Calculated properties

## CoNi2Se4 (C2/m), (010) face, film thickness 5.4 Å
HSE06 results
calculated energy band gap: 0.00 eV

## In4Ga4SiP5Sb2 (P3m1), two solute atoms far from each other
WC results
calculated energy separation between the highest filled and lowest empty states: 0.000 eV

## In5AlP6 (C2), Te_P center (site 3 of 3), 1/18 substitution
r²SCAN results
remark: doubtful
ΔE_sub: 1.21 eV

## CaTi2Ga4 (I4/mmm)
HSE06 results
calculated energy band gap: 0.00 eV